* CH3I* → CH3* + I* on Ru(0001): harmonic transition-state theory on optB88-vdW//rev-vdW-DF2 (remark: the same calculation in rev-vdW-DF2 missed its lab check on barriers) log10(kf/s⁻¹) at 200 °C 8.8, log10(kf/s⁻¹) at 300 °C 9.4, log10(kf/s⁻¹) at 400 °C 9.8, log₁₀(k_−1/s⁻¹), reverse step, per site with θ = 1 for each reacting adsorbate, T = 300 °C -6.1, reactive sticking coefficient at 300 °C (log10) 0.0
* AlCl2* → AlCl* + Cl* on Mo(321): harmonic transition-state theory on r²SCAN+rVV10//rev-vdW-DF2 (remark: the same calculation in rev-vdW-DF2 missed its lab check on barriers) log10(kf/s⁻¹) at 200 °C 11.5, log10(kf/s⁻¹) at 300 °C 11.7, log10(kf/s⁻¹) at 400 °C 11.9, log₁₀(k_−1/s⁻¹), reverse step, per site with θ = 1 for each reacting adsorbate, T = 300 °C 3.9